- amorphous InGaZnO4 (cooled at 3 K/ps), O atom (bonded to 1 In and 2 Zn; 3.77 Å from the defect) at an O vacancy (charge 0; the missing O was bonded to 1 In, 1 Ga and 2 Zn; nearest metals Zn at 1.7 Å, Ga at 1.8 Å, Zn at 2.3 Å, In at 2.4 Å and Zn at 2.9 Å): HSE06 on r2SCAN geometries (remark: such values missed their lab check; a learned potential made the glass) ¹⁷O C_Q 3.80 MHz